Calculations on CsRb2YI6 (cesium rubidium yttrium iodide) (R3) with GGA-PBEsol yield a computed width of the largest electronic gap close to EF of 3.590 eV and a computed energy of the lowest unoccupied state relative to the highest occupied state of 3.590 eV.
Calculations on the (0001) facet of intermetallic CoNi2 (P-3m1) (d_slab = 12.0 Å) with WC yield a magnetic moment of 1.03 μB per atom.
With r²SCAN, we obtain for the (11-20) facet of intermetallic Hf3NbAl2 (P-3m1) (d_slab = 9.5 Å) an E_vac − EF of 4.38 eV.
With Stillinger-Weber (force field), we obtain for HgZn2S3 (mercury zinc sulfide) (Imm2) a cell volume per atom of 21.4 Å³ per atom.
Calculations on a neutral Pt vacancy (site 1 of 4) in VMoPt4Si6 (Pm) (24-atom cell, from the pure elements) with GGA-PBEsol yield a defect formation energy of 2.71 eV.
With PBEsol+SOC, we obtain for a (0001) film of intermetallic TiCo3 (thickness ≈ 8 Å, Pt substituted for the outermost Ti) (remark: doubtful) a DOS within ~0.2 eV of EF of 1.110 states/eV per atom, a maximum spin magnetic moment on a single atom of 1.493 Bohr magnetons and a maximum absolute local orbital moment of 0.086 Bohr magnetons.
Calculations on a neutral S vacancy (site 4 of 6) in Zn7S6Te (R3m) (42-atom cell) with HSE yield a computed width of the largest electronic gap close to EF of 0.998 eV and a computed energy of the lowest unoccupied state relative to the highest occupied state of 0.998 eV.
Calculations on intermetallic MgAgCuIn (F-43m) with r²SCAN yield a DOS within ~0.2 eV of EF of 0.196 states/eV per atom and a mean Fermi velocity ⟨vF⟩ of 14.27 10⁵ m/s.